Within DFT (r2SCAN), La2SnTe [R-3m] is found to have a modulus of rigidity (G) of 27 GPa and a Young's modulus of 69 GPa. Within DFT (r2SCAN), Ni2RuRe3O11F [Amm2, #38] is found to have a B_0 of 205 GPa. Within r2SCAN+rVV10, cupric chromate (CuCrO4) [Cmcm, #63] is found to have a formation energy of -1.47 eV/atom. RbTiTe2 [R-3m, #166] was studied in r2SCAN+rVV10, where its formation energy equals -1.02 eV/atom. Within r2SCAN+rVV10, HfSnO4 [Cmmm, #65] is found to have a total magnetic moment per atom of 0.00 μ_B/atom. Within DFT (r2SCAN), a (100)-oriented K2Sn2W3O12 surface [I2_13, #199] (remark: perhaps lowered by a distortion) is found to have a surface energy σ of 0.97 J/m^2. Within DFT (r2SCAN), a (001)-oriented MgTlAs surface [P4/nmm, #129] is found to have an E_vac − E_VBM of 3.23 eV. Within DFT (r2SCAN), IrPt3Si2 [P-62m, #189] is found to have a mass per unit volume of 15.99 g/cm³, a decomposition energy (negative if stable) of 218 meV/atom, a cohesive energy of 6.15 eV/atom and a density of states at the Fermi energy of 0.51 per eV per atom.